Calculated properties

At the PBEsol on HSE06 bands + spin-orbit coupling level, ZnSiN₂ (space group No. 166) (-0.5% axial strain in the [11-20] direction) shows an electron mobility at 300 K (mean over directions) of 135.8 cm²/(V s), an electron mobility at 300 K (along the stress) of 126.5 cm²/(V s) and an electron mobility at 300 K (across the stress, on average) of 140.4 cm²/(V s).